Computed values

SiGeO4 in the ITW zeolite structure with 12 –CF2– links; PBE-D4; stiffness under even strain 30.4 GPa; static permittivity 4.57; density 2.76 g/cm³